Computed values

At the r2SCAN+rVV10 level, polar orthorhombic (Pca21) Hf$_{0.5}$Zr$_{0.5}$O$_2$ with Ni on 6.25% of the cation sites and compensating vacancies on 3.12% of the O sites (stress-free, one Hf$_{15}$Zr$_{15}$Ni$_2$O$_{62}$ SQS, homogeneous ferroelectric reversal, oxygen shifting across the cation planes via the Pbcm phase) (remark: this method missed its lab check; real films switch at far lower fields) shows a homogeneous-switching coercive field from the path's steepest slope, forward of 25.3 MV/cm and an intrinsic coercive field for backward switching, from the steepest slope of the energy path of 14.6 MV/cm.
According to r2SCAN meta-GGA, polar orthorhombic (Pca21) Hf0.5Zr0.5O2 with Ge on 6.25% of the cation sites ((111) film at 0% biaxial strain, one quasi-random Hf15Zr15Ge2O64 cell, uniform polarization reversal through the tetragonal structure) (remark: the same calculation in r2SCAN+rVV10 missed its lab check; real films switch at far lower fields) has a homogeneous-switching coercive field from the path's steepest slope, forward of 8.2 MV/cm and an intrinsic coercive field for backward switching, from the steepest slope of the energy path of 8.3 MV/cm.
At the r2SCAN+rVV10 level, Pca21-phase ZrO$_2$ with calcium on 3.12% of its cation sites, 1.56% of its O sites vacant to compensate and a further 1.56% vacant without compensation (stress-free, one SQS (Zr$_{31}$CaO$_{62}$), homogeneous switching, polar layers become spacers and spacers become polar) (remark: this method missed its lab check; real films switch at far lower fields) shows a homogeneous-switching coercive field from the path's steepest slope, forward of 7.8 MV/cm and an intrinsic coercive field for backward switching, from the steepest slope of the energy path of 4.7 MV/cm.
At the DFT-LDA level, polar orthorhombic (Pca21) ZrO2 with Ge on 6.25% of the cation sites ((111) film at -1% biaxial strain, one quasi-random Zr30Ge2O64 cell, uniform polarization reversal with the polar and spacer layers swapping roles) (remark: the same calculation in r2SCAN+rVV10 missed its lab check; real films switch at far lower fields) shows a homogeneous-switching coercive field from the path's steepest slope, forward of 7.4 MV/cm and an intrinsic coercive field for backward switching, from the steepest slope of the energy path of 7.4 MV/cm.
According to DFT-LDA, Gd-substituted wurtzite AlN (16.7% cation-site substitution) (σ = 0, Al$_{40}$Gd$_8$N$_{48}$ SQS (one configuration), homogeneous P reversal, wurtzite → h-BN-like → inverted wurtzite) (remark: the same calculation in r2SCAN+rVV10 missed its lab check; real films switch at far lower fields) has a homogeneous-switching coercive field from the path's steepest slope, forward of 29.3 MV/cm and an intrinsic coercive field for backward switching, from the steepest slope of the energy path of 28.5 MV/cm.
According to DFT (PBEsol), polar orthorhombic (Pca21) HfO$_2$ ((011)-oriented layer strained biaxially by -1%, whole-crystal polarization flip by way of the tetragonal polymorph) (remark: the same calculation in r2SCAN+rVV10 missed its lab check; real films switch at far lower fields) has a homogeneous-switching coercive field from the path's steepest slope, forward of 18.1 MV/cm and an intrinsic coercive field for backward switching, from the steepest slope of the energy path of 18.0 MV/cm.
At the DFT-LDA level, Ga-substituted wurtzite Al$_{0.75}$Sc$_{0.25}$N (8.33% cation-site substitution) (ε = -3% (biaxial), (0001) film, Al$_{32}$Sc$_{12}$Ga$_4$N$_{48}$ SQS supercell, collective wurtzite-to-wurtzite inversion via the layered-hexagonal geometry) (remark: the same calculation in r2SCAN+rVV10 missed its lab check; real films switch at far lower fields) shows a homogeneous-switching coercive field from the path's steepest slope, forward of 40.0 MV/cm and an intrinsic coercive field for backward switching, from the steepest slope of the energy path of 39.9 MV/cm.
According to r2SCAN+rVV10, polar orthorhombic (Pca21) HfO2 with Zr on 50% of the cation sites (stress-free, one quasi-random Hf16Zr16O64 cell, uniform polarization reversal through the tetragonal structure) (remark: this method missed its lab check; real films switch at far lower fields) has a homogeneous-switching coercive field from the path's steepest slope, forward of 15.0 MV/cm and an intrinsic coercive field for backward switching, from the steepest slope of the energy path of 15.1 MV/cm.
According to r2SCAN meta-GGA, polar orthorhombic (Pca21) Hf$_{0.5}$Zr$_{0.5}$O$_2$ (biaxially strained (-2%) (001) film, single Hf$_{16}$Zr$_{16}$O$_{64}$ SQS, coherent polarization reversal, O-crossing path through Pbcm (cation planes traversed)) (remark: the same calculation in r2SCAN+rVV10 missed its lab check; real films switch at far lower fields) has a homogeneous-switching coercive field from the path's steepest slope, forward of 16.4 MV/cm and an intrinsic coercive field for backward switching, from the steepest slope of the energy path of 16.4 MV/cm.
According to r2SCAN+rVV10, Y-substituted wurtzite Al$_{0.67}$Sc$_{0.33}$N (8.33% cation-site substitution) (ε = +1% (biaxial), (0001) film, Al$_{28}$Sc$_{16}$Y$_4$N$_{48}$ SQS supercell, collective wurtzite-to-wurtzite inversion via the layered-hexagonal geometry) (remark: this method missed its lab check; real films switch at far lower fields) has a homogeneous-switching coercive field from the path's steepest slope, forward of 17.7 MV/cm and an intrinsic coercive field for backward switching, from the steepest slope of the energy path of 17.9 MV/cm.
According to r2SCAN meta-GGA, polar orthorhombic (Pca21) ZrO2 with Ce on 6.25% of the cation sites ((111) film at -3% biaxial strain, one quasi-random Zr30Ce2O64 cell, uniform polarization reversal with oxygen crossing the cation planes, through Pbcm) (remark: the same calculation in r2SCAN+rVV10 missed its lab check; real films switch at far lower fields) has a homogeneous-switching coercive field from the path's steepest slope, forward of 13.3 MV/cm and an intrinsic coercive field for backward switching, from the steepest slope of the energy path of 12.3 MV/cm.
According to DFT (PBEsol), Y/Nb co-substituted Pca2₁ ZrO$_2$ (Y on 12.5% of cation sites, Nb on 12.5% of cation sites) (stress-free, one Zr$_{24}$Y$_4$Nb$_4$O$_{64}$ SQS, homogeneous ferroelectric reversal, oxygen shifting across the cation planes via the Pbcm phase) (remark: the same calculation in r2SCAN+rVV10 missed its lab check; real films switch at far lower fields) has a homogeneous-switching coercive field from the path's steepest slope, forward of 13.9 MV/cm and an intrinsic coercive field for backward switching, from the steepest slope of the energy path of 14.5 MV/cm.
According to r2SCAN+rVV10, polar orthorhombic (Pca21) HfO2 with Y on 6.25% of the cation sites, Sc on 6.25% of the cation sites and compensating vacancies on 3.12% of the O sites (stress-free, one quasi-random Hf28Y2Sc2O62 cell, uniform polarization reversal with oxygen crossing the cation planes, through Pbcm) (remark: this method missed its lab check; real films switch at far lower fields) has a homogeneous-switching coercive field from the path's steepest slope, forward of 20.3 MV/cm and an intrinsic coercive field for backward switching, from the steepest slope of the energy path of 21.2 MV/cm.
At the r2SCAN+rVV10 level, polar orthorhombic (Pca21) ZrO$_2$ with Sm on 6.25% of the cation sites and compensating vacancies on 1.56% of the O sites (unstressed, one Zr$_{30}$Sm$_2$O$_{63}$ SQS, uniform polarization inversion, polar → tetragonal → reversed polar) (remark: this method missed its lab check; real films switch at far lower fields) shows a homogeneous-switching coercive field from the path's steepest slope, forward of 7.6 MV/cm and an intrinsic coercive field for backward switching, from the steepest slope of the energy path of 4.3 MV/cm.
At the DFT-LDA level, Sc-substituted wurtzite GaN (33.3% cation-site substitution) (σ = 0, Ga$_{32}$Sc$_{16}$N$_{48}$ SQS (one configuration), homogeneous P reversal, wurtzite → h-BN-like → inverted wurtzite) (remark: the same calculation in r2SCAN+rVV10 missed its lab check; real films switch at far lower fields) shows a homogeneous-switching coercive field from the path's steepest slope, forward of 17.9 MV/cm and an intrinsic coercive field for backward switching, from the steepest slope of the energy path of 17.8 MV/cm.
According to DFT-LDA, polar orthorhombic (Pca21) Hf$_{0.5}$Zr$_{0.5}$O$_2$ with Ca on 3.12% of the cation sites and compensating vacancies on 1.56% of the O sites (biaxially strained (+2%) (111) film, single Zr$_{16}$Hf$_{15}$CaO$_{63}$ SQS, coherent polarization reversal, O-crossing path through Pbcm (cation planes traversed)) (remark: the same calculation in r2SCAN+rVV10 missed its lab check; real films switch at far lower fields) has a homogeneous-switching coercive field from the path's steepest slope, forward of 19.8 MV/cm and an intrinsic coercive field for backward switching, from the steepest slope of the energy path of 17.6 MV/cm.
According to r2SCAN+rVV10, polar o-phase HfO$_2$ with Zr on 50% of cation sites, the dopants occupying neighbouring cation planes one after another, perpendicular to the Pca2_1 c axis (Hf$_{16}$Zr$_{16}$O$_{64}$ simulation cell under stress-free conditions, homogeneous 180° switching through the Pbcm structure with oxygen crossing the metal-atom planes) (remark: this method missed its lab check; real films switch at far lower fields) has a homogeneous-switching coercive field from the path's steepest slope, forward of 15.6 MV/cm and an intrinsic coercive field for backward switching, from the steepest slope of the energy path of 15.6 MV/cm.
At the DFT-LDA level, polar orthorhombic (Pca21) Hf$_{0.5}$Zr$_{0.5}$O$_2$ with Dy on 6.25% of the cation sites and compensating vacancies on 1.56% of the O sites (unstressed, one Hf$_{15}$Zr$_{15}$Dy$_2$O$_{63}$ SQS, uniform polarization inversion, polar → tetragonal → reversed polar) (remark: the same calculation in r2SCAN+rVV10 missed its lab check; real films switch at far lower fields) shows a homogeneous-switching coercive field from the path's steepest slope, forward of 9.6 MV/cm and an intrinsic coercive field for backward switching, from the steepest slope of the energy path of 7.8 MV/cm.
According to DFT (PBEsol), polar orthorhombic (Pca21) Hf$_{0.5}$Zr$_{0.5}$O$_2$ with Bi on 12.5% of the cation sites and compensating vacancies on 3.12% of the O sites (stress-free, one Hf$_{14}$Zr$_{14}$Bi$_4$O$_{62}$ SQS, homogeneous ferroelectric reversal, oxygen shifting across the cation planes via the Pbcm phase) (remark: the same calculation in r2SCAN+rVV10 missed its lab check; real films switch at far lower fields) has a homogeneous-switching coercive field from the path's steepest slope, forward of 16.6 MV/cm and an intrinsic coercive field for backward switching, from the steepest slope of the energy path of 14.6 MV/cm.
At the r2SCAN meta-GGA level, wurtzite AlN alloyed with Be and Si at 12.5% and 12.5% of the cation sites, respectively (σ = 0, Al$_{36}$Be$_6$Si$_6$N$_{48}$ SQS (one configuration), homogeneous P reversal, wurtzite → h-BN-like → inverted wurtzite) (remark: the same calculation in r2SCAN+rVV10 missed its lab check; real films switch at far lower fields) shows a homogeneous-switching coercive field from the path's steepest slope, forward of 34.7 MV/cm and an intrinsic coercive field for backward switching, from the steepest slope of the energy path of 33.8 MV/cm.
At the r2SCAN meta-GGA level, polar orthorhombic (Pca21) Hf0.5Zr0.5O2 with Al on 6.25% of the cation sites and compensating vacancies on 1.56% of the O sites ((111) film at -2% biaxial strain, one quasi-random Hf15Zr15Al2O63 cell, uniform polarization reversal with oxygen crossing the cation planes, through Pbcm) (remark: the same calculation in r2SCAN+rVV10 missed its lab check; the polar phase is strongly distorted; real films switch at far lower fields) shows a homogeneous-switching coercive field from the path's steepest slope, forward of 18.3 MV/cm and an intrinsic coercive field for backward switching, from the steepest slope of the energy path of 14.6 MV/cm.
At the r2SCAN meta-GGA level, B-substituted wurtzite GaN (4.17% cation-site substitution) (ε = -1% (biaxial), (0001) film, Ga$_{46}$B$_2$N$_{48}$ SQS supercell, collective wurtzite-to-wurtzite inversion via the layered-hexagonal geometry) (remark: the same calculation in r2SCAN+rVV10 missed its lab check; real films switch at far lower fields) shows a homogeneous-switching coercive field from the path's steepest slope, forward of 42.7 MV/cm and an intrinsic coercive field for backward switching, from the steepest slope of the energy path of 42.7 MV/cm.
According to r2SCAN meta-GGA, the polar Pca2₁ phase of HfO$_2$ with 9.38 cat.% Ce (stress-free, one SQS (Hf$_{29}$Ce$_3$O$_{64}$), homogeneous switching, polar layers become spacers and spacers become polar) (remark: the same calculation in r2SCAN+rVV10 missed its lab check; another path to the same state is lower; real films switch at far lower fields) has a homogeneous-switching coercive field from the path's steepest slope, forward of 13.7 MV/cm and an intrinsic coercive field for backward switching, from the steepest slope of the energy path of 13.2 MV/cm.
According to DFT-LDA, polar orthorhombic (Pca21) HfO$_2$ with Sr on 3.12% of the cation sites and compensating vacancies on 1.56% of the O sites (biaxially strained (+1%) (001) film, single Hf$_{31}$SrO$_{63}$ SQS, coherent polarization reversal through the tetragonal structure) (remark: the same calculation in r2SCAN+rVV10 missed its lab check; the tetragonal structure is no minimum here, so the path may pass by others; real films switch at far lower fields) has a homogeneous-switching coercive field from the path's steepest slope, forward of 14.7 MV/cm and an intrinsic coercive field for backward switching, from the steepest slope of the energy path of 11.4 MV/cm.
According to r2SCAN meta-GGA, polar orthorhombic (Pca21) ZrO2 ((111) film at -3% biaxial strain, uniform polarization reversal with oxygen crossing the cation planes, through Pbcm) (remark: the same calculation in r2SCAN+rVV10 missed its lab check; real films switch at far lower fields) has a homogeneous-switching coercive field from the path's steepest slope, forward of 12.6 MV/cm and an intrinsic coercive field for backward switching, from the steepest slope of the energy path of 12.6 MV/cm.
At the r2SCAN meta-GGA level, polar orthorhombic (Pca21) ZrO2 with Ti on 9.38% of the cation sites (stress-free, one quasi-random Zr29Ti3O64 cell, uniform polarization reversal through the tetragonal structure) (remark: the same calculation in r2SCAN+rVV10 missed its lab check; real films switch at far lower fields) shows a homogeneous-switching coercive field from the path's steepest slope, forward of 6.5 MV/cm and an intrinsic coercive field for backward switching, from the steepest slope of the energy path of 9.2 MV/cm.
According to DFT-LDA, polar orthorhombic (Pca21) Hf$_{0.5}$Zr$_{0.5}$O$_2$ with Fe on 12.5% of the cation sites and compensating vacancies on 3.12% of the O sites (unstressed, one Hf$_{14}$Zr$_{14}$Fe$_4$O$_{62}$ SQS, uniform polarization inversion, polar → tetragonal → reversed polar) (remark: the same calculation in r2SCAN+rVV10 missed its lab check; real films switch at far lower fields) has a homogeneous-switching coercive field from the path's steepest slope, forward of 10.8 MV/cm and an intrinsic coercive field for backward switching, from the steepest slope of the energy path of 3.9 MV/cm.
According to r2SCAN+rVV10, polar orthorhombic (Pca21) ZrO2 with Sc on 6.25% of the cation sites and Ta on 6.25% of the cation sites (stress-free, one quasi-random Zr28Sc2Ta2O64 cell, uniform polarization reversal through the tetragonal structure) (remark: this method missed its lab check; real films switch at far lower fields) has a homogeneous-switching coercive field from the path's steepest slope, forward of 10.6 MV/cm and an intrinsic coercive field for backward switching, from the steepest slope of the energy path of 11.8 MV/cm.
According to DFT-LDA, cation–anion codoped Pca2₁ HfO$_2$ (Sc on 12.5% of cation sites, F on 6.25% of anion sites) (unstressed, one Hf$_{28}$Sc$_4$O$_{60}$F$_4$ SQS, uniform polarization inversion, polar → tetragonal → reversed polar) (remark: the same calculation in r2SCAN+rVV10 missed its lab check; the tetragonal structure is distorted; real films switch at far lower fields) has a homogeneous-switching coercive field from the path's steepest slope, forward of 21.6 MV/cm and an intrinsic coercive field for backward switching, from the steepest slope of the energy path of 19.3 MV/cm.
According to r2SCAN meta-GGA, polar orthorhombic (Pca21) ZrO2 with Ta on 12.5% of the cation sites and compensating vacancies on 3.12% of the cation sites (stress-free, one quasi-random Zr27Ta4O64 cell, uniform polarization reversal through the tetragonal structure) (remark: the same calculation in r2SCAN+rVV10 missed its lab check; real films switch at far lower fields) has a homogeneous-switching coercive field from the path's steepest slope, forward of 6.9 MV/cm and an intrinsic coercive field for backward switching, from the steepest slope of the energy path of 9.3 MV/cm.
At the r2SCAN+rVV10 level, La-substituted wurtzite Al$_{0.67}$Sc$_{0.33}$N (8.33% cation-site substitution) (ε = +1% (biaxial), (0001) film, Al$_{28}$Sc$_{16}$La$_4$N$_{48}$ SQS supercell, collective wurtzite-to-wurtzite inversion via the layered-hexagonal geometry) (remark: this method missed its lab check; real films switch at far lower fields) shows a homogeneous-switching coercive field from the path's steepest slope, forward of 22.8 MV/cm and an intrinsic coercive field for backward switching, from the steepest slope of the energy path of 23.5 MV/cm.
At the DFT (PBEsol) level, the polar Pca2₁ phase of Hf$_{0.5}$Zr$_{0.5}$O$_2$ with 9.38 cat.% Ti (stress-free, one SQS (Zr$_{15}$Hf$_{14}$Ti$_3$O$_{64}$), homogeneous switching, polar layers become spacers and spacers become polar) (remark: the same calculation in r2SCAN+rVV10 missed its lab check; another path to the same state is lower; real films switch at far lower fields) shows a homogeneous-switching coercive field from the path's steepest slope, forward of 12.1 MV/cm and an intrinsic coercive field for backward switching, from the steepest slope of the energy path of 12.1 MV/cm.